HgTaS$_{2}$ [R$\bar{3}$m, rhombohedral] by GGA-PBEsol → formation energy -0.80 eV/atom
InAl$_{3}$Sb$_{2}$As$_{2}$ [Cmm2, orthorhombic] by PBE+D3 → formation energy -0.27 eV/atom
ordered EuSe$_{0.25}$S$_{0.75}$ [Pm$\bar{3}$m, cubic] by GGA-PBEsol → formation energy -2.21 eV/atom
HfSnS2Se2 [P2/m], sheet, 1 layer by PBE+D3(BJ) → formation energy -0.85 eV/atom
TaInS$_{2}$Se$_{2}$ [P2$_{1}$/c, monoclinic] by PET-OMAD-S (machine-learned potential) → formation energy -0.52 eV/atom
ordered TaAs$_{0.5}$P$_{0.5}$ [Imm2, orthorhombic] by DFT-LDA → formation energy -0.83 eV/atom
Nb$_{2}$TaNa$_{3}$O$_{9}$ [Amm2, orthorhombic] by GGA-PBEsol → formation energy -2.63 eV/atom
D019 SnMg$_{3}$ by revPBE+D3(BJ) → formation energy -0.17 eV/atom